At the r2SCAN level, BaCaPd2Ga2 (space group P-3m1) shows a volume of 23.8 Å³/atom. At the r2SCAN level, ZnPm6Si2S14 (space group P3) shows a distance to the next valence band of 0.01 eV. At the r2SCAN level, Ir2RhW (space group Amm2) shows a field gradient Vzz (Rh) of -1.81 ×10²¹ V/m² and a field gradient's asymmetry (Rh) of 0.47. According to r²SCAN+U, TiMn2LiO6 (space group P1) has a hole mass (at 24° from the normal to the ac plane) of 0.56 m_e, a hole mass (at 4° from [110]) of 1.2 m_e and a hole mass (at 21° from c) of 3.5 m_e.